First-principles data

formula; case; method; remark; Gibbs energy barrier at 25 °C (largest rise from the reactants or any minimum reached first) [kJ/mol]; log10 of the Eyring rate per bond in s⁻¹ (25 °C, 1 mol/L of etchant)
aqueous cleavage of the Si-O bond of Si(OSiH3)2(CH3)-OSiH3 (a cluster model of a low-k organosilicate) by water (helped by F⁻); associative pathway, 3 additional explicit waters, etchant concentration 1 mol/L; r2SCAN-D4/SMD//B3LYP-D4; this method missed its lab check; 100.8; -4.9